According to HISS, the N$_\text{S}$ defect in cubic zinc sulfide (M$_{tot}$ = 1 μ_B at q = 0, M$_{tot}$ = 0 μ_B at q = -1) (remark: this method missed its lab check) has a (0/-) CTL above the VBM of 0.67 eV and a (0/-) CTL below the CBM of 3.25 eV.

At the r²SCAN with half a core hole level, an O atom (neighbours Zn at 2.04 Å (which has 4 O), In at 2.14 Å (6 O), In at 2.17 Å (6 O), In at 2.21 Å (6 O)) in a-InZnO (In:Zn = 2:1) (quenched sample no. 8, free of defects, convolved with a 1 eV broadening function, energies calibrated on the observed peak of ZnO) (remark: such values missed their lab check; a learned potential made the glass) shows a photon energy at which the O K-edge absorption cross section first reaches 0.25 Mb of 531.67 eV, a center of mass of the O K-edge XAS spectrum between 528 and 548 eV of 538.66 eV, an energy of the 1st of 4 peaks in the oxygen K-edge X-ray absorption spectrum of 533.6 eV, an O K-edge photoabsorption peak location (no. 2 of 4) of 535.7 eV, a position of the 3rd of 4 oxygen K-edge X-ray absorption peaks of 537.7 eV and an O K-edge XANES peak energy (peak 4 of 4) of 540.0 eV.

At the HISS level, H interstitial near the amorphous La$_2$O$_3$/amorphous SiO$_2$ interface (site in a-La$_2$O$_3$ at 4.0 Å from interface no. 1, bound to 1 O in the +2 state and to 2 La in the -1 state) (remark: one site in one model; a metastable level in HSE06; the H stays a proton, with its electrons on the stack's own atoms; a charge may be bound only by the small cell; its depth differs with its charge; the same calculation in HSE06 missed its lab check) shows a (0/-1) charge transition level above the a-La$_2$O$_3$ VBM of 2.85 eV.

At the RPBE on r²SCAN+rVV10 geometries level, a short-circuited Hf(0001)/wurtzite Ga$_{0.67}$Sc$_{0.33}$N(0001)/Hf(0001) capacitor (t = 8 cation layers, cation-ordered alloy (minority species in zigzag chains), Hf (hcp) strained to lattice-match the film, monodomain state) (remark: the same calculation in r2SCAN+rVV10 missed its lab check; an interface reacted; rough, as the potential in the film isn't linear; includes any change in the interface's bonding) shows a change in electron barrier height on polarisation reversal (pointing away from the electrode minus towards it) of -0.38 eV.

According to r²SCAN molecular dynamics, the recoil ejection of AlF from the surface of initially adsorbate-free Al(111) slab with F added at an areal density of 4.8 nm⁻² (outward-normal kick to the whole AlF group incl. shared ligands, 8 Al-Al and 1 F-Al bonds to the surface, Al 4.36 Å below the highest atom, 0.83 nm² cell, 0 K, single trajectory at 5.486 eV recoil) has a potential energy gain after 154.19 fs of 4.34 eV, a potential energy gain after 190.15 fs of 4.28 eV, a potential energy gain after 229.38 fs of 4.56 eV and a potential energy gain after 275.14 fs of 4.54 eV.

At the G0W0@ωB97X-D3(BJ)//ωB97X-D3(BJ) level, gaseous La(SH)2 (name: bis(sulfanyl)lanthanum) (remark: not checked against measurements) shows an ionization energy of occupied level 7, counted from the highest, degenerate levels grouped of 26.3 eV.

According to r²SCAN+rVV10, polar orthorhombic (Pca21) Hf0.75Zr0.25O2 with Sc on 12.5% of the cation sites and compensating vacancies on 3.12% of the O sites (stress-free, one quasi-random Hf21Zr7Sc4O62 cell, lowest unconstrained path found for polarization reversal in 32 formula units) has a volume per cation site at the transition state of 33.11 Å^3 and a computed band-gap energy (at the transition state) of 4.35 eV.

According to ωB97X-D3(BJ), an intermediate in the gas-phase formation of WH2(O)2 and BH2Cl from WH(O)2Cl and BH3 via ligand exchange (singlet, whose only reacting bonds are the old W-Cl and the new W-H, off the path) has a length of the W–Cl bond that is cleaved in the reaction of 2.29 Å, a W-Cl Mayer bond order (bond broken by the reaction) of 1.06, a length of the B–H bond that is cleaved in the reaction of 3.16 Å, a B-H Mayer bond order (bond broken by the reaction) of 0.00, a tungsten–hydrogen distance for the bond that the reaction forms of 1.69 Å and a MBO of the W–H bond that forms in the reaction of 0.94.

At the HSE level, the Cd$_\text{Sc}$ defect in Al$_7$N$_8$Sc (Cm, No. 8) (ordered alloy) (remark: this charge state isn't settled) shows a distance between Cd and its nearest neighbor N in the +2 charge state of 2.14 Å, an off-center displacement of Cd (charge state +2) of 0.02 Å, a distance between Cd and its nearest neighbor N in the +1 charge state of 2.07 Å, an off-center displacement of Cd (charge state +1) of 0.09 Å, a distance between Cd and its nearest neighbor N in the 0 charge state of 2.11 Å and an off-center displacement of Cd (charge state 0) of 0.11 Å.

At the HSE06 on r²SCAN geometries level, an O atom (bonded to 3 In and 1 Ga; 3.51 Å from the defect) at an O vacancy with one H 3.3 Å away (charge -1; as H on metal; the missing O was bonded to 2 In and 2 Zn; the metals nearest to the vacant site are In at 1.6 Å, Zn at 1.8 Å, Zn at 2.0 Å, Zn at 2.3 Å and Zn at 3.6 Å) in amorphous oxide with a metal composition of In:Ga:Zn = 5:1:6 (remark: such values missed their lab check; a learned potential made the glass; it may ionize in a larger cell; metals trap two of the electrons, and in HSE06 such forms are almost never as stable as charge +1) shows an oxygen-17 quadrupolar coupling C_Q of 2.20 MHz.

At the r²SCAN level, an In atom (bonded to 6 O; 3.99 Å from the defect) at an O vacancy (charge 0; the missing O was bonded to 3 In and 1 Ga; nearest metals In at 2.0 Å, In at 2.1 Å, In at 2.1 Å, Ga at 2.3 Å and Ga at 4.0 Å) in a-InGaO (In:Ga = 2:1) (remark: not checked against measurements; a learned potential made the glass; it may ionize in a larger cell; with the core hole its sign may differ) shows an initial-state In 1s binding energy relative to the average for indium in the defect-free film of -0.18 eV and an initial-state ΔBE(In 1s) vs. the same atom without the defect of 0.04 eV.

According to r²SCAN+rVV10, an O atom (bonded to N, and to Al of the surface) of intact adsorbed N2O on clean (10-10) surface of AlN (surface concentration Γ = 1.08 nm⁻²) has a r(O-N) of 1.36 Å, an adsorbate–substrate bond distance d(O–Al) of 1.80 Å and a z coordinate relative to the highest non-hydrogen atom of the slab without adsorbate of 1.8 Å.

At the PBE0-D3(BJ)/SMD//B3LYP-D4 level, the aqueous cleavage of the Si-O bond of Si-OH at a corner of the cage Si4O6, whose other corners bear H (a cluster model of SiO2) by HF (3 further explicit waters, etchant at 1 mol/L, associative path) (remark: this method missed its lab check) shows a Gibbs free energy of TS3 (Si-O bond cleavage) relative to the separated reactants at 25 °C of 43.0 kJ/mol.

According to PBEsol with a finer k-mesh on r²SCAN+rVV10 geometries, a ferroelectric Pca2_1 HfO$_2$(001) film sandwiched between Ti-terminated TiN(111) electrodes under short-circuit conditions (8 cation planes thick, rock-salt TiN strained to fit the film, abrupt single-domain model, polarization counted from cubic fluorite, with 1/2 O removed and 1/2 N added for each outermost cation at its top interface, at the top electrode) (remark: the same calculation in r2SCAN+rVV10 missed its lab check; a band edge is near the Fermi level in r2SCAN+rVV10, so carriers may spill into the film; electrons in the film probably pin an interface's barrier; includes any change in the interface's bonding) has a change in electron barrier height on polarisation reversal (pointing away from the electrode minus towards it) of 1.08 eV.

At the CCSD(T)//ωB97X-D3(BJ) level, gaseous PH(NEtMe)2 (name: bis(ethylmethylamino)phosphine) (remark: not checked against measurements) shows an ionization energy without geometry relaxation of 7.93 eV and an adiabatic ionisation potential (AIP) of 7.26 eV.

At the RPBE ΔSCF on r²SCAN+rVV10 geometries level, a Si atom (bonded to H and 2 N, and to O and Ru of the surface) of intact adsorbed SiH2(NMe2)2 on (0001) face of ruthenium with 25% of its hcp hollows filled by oxygen in a 2×2 superstructure (surface concentration Γ = 0.99 nm⁻²) (remark: not checked against measurements; at best metastable, as a reacted form is lower; a bond of the surface opens) shows a core-level Si 2p3/2 binding-energy shift (relative to Si bonded to 2 H and 2 N in gaseous SiH2(NMe2)2, after adding the adsorbate-free surface's work function) of -0.80 eV.